Simulation summary

Q: What does RS-DDH give for zinc-blende CdTe (uniaxial [001] strain of +2%)?
A: The calculated direct band gap is 1.247 eV.
In the lab, unstrained CdTe (cubic, F-43m) shows a band gap of 1.44 eV (direct).

Q: What does B3PW91 give for ordered Ga0.75Al0.25P0.25As0.75 (R3m) (at a pressure of 2 GPa)?
A: The calculated direct band gap is 2.311 eV.

Task: estimate the DFT-PBEsol result for ZnAl2O4 (Imma).
Answer: calculated direct band gap 3.165 eV

Q: What does PBEsol+D3 give for ordered Hg0.2Cd0.8S0.2Te0.8 (R3m) (ε_biax = +0.8% in the (0001) plane) (remark: doubtful: the gap is so narrow that the bands may be crossed or inverted)?
A: The calculated direct band gap is 0.057 eV.